First-principles data

Compound & Symmetry & Case & Theory & Remark & Mean electron mass [m_e] \\
\hline
Sc2GaAlN4 & Imm2 & +1.5% uniaxial strain along [010], other dimensions held & DFT (PBEsol) & doubtful & 0.27 \\